With DFT-r2SCAN, we obtain for trigonal Y2Ag6Al in P-3m1, #164 a magnitude of the Al quadrupole coupling constant of 0.434 MHz and a highest ν_NQR(Al) of 0.130 MHz. Calculations on tetragonal CuMgFeF6 in P42nm, #102 with r2SCAN+U yield a magnitude of the Mg quadrupole coupling constant of 6.06 MHz, a highest ν_NQR(Mg) of 1.67 MHz, an electric field gradient (EFG) Vzz at iron nuclei of 13.8 ×10²¹ V/m² and an EFG asymmetry parameter η at the Fe site of 0.07. With r2SCAN+U+rVV10, we obtain for monoclinic Ba2VI6 in P21/c, #14 a magnitude of the V quadrupole coupling constant of 1.59 MHz and a highest ν_NQR(V) of 0.306 MHz. Calculations on tetragonal ZrNiRhZn in I-4m2, #119 with DFT-r2SCAN yield a magnitude of the Zn quadrupole coupling constant of 4.10 MHz and a highest ν_NQR(Zn) of 1.23 MHz.